Computed values

Task: estimate the r²SCAN+rVV10 result for the reaction AlMe3 → AlMe2* + Me* (AlMe3 = trimethylaluminium) on amorphous HfO2 with 6.7 OH per nm² (1.19 nm² cell) (remark: one patch of a glass that a learned potential made).
Answer: net Bader charge of the reacting Hf atom at the TS 2.67 e, net Bader charge of the reacting O atom at the TS -1.31 e, net Bader charge of the reacting Al atom at the TS 2.43 e and net Bader charge of the reacting C atom at the TS -0.74 e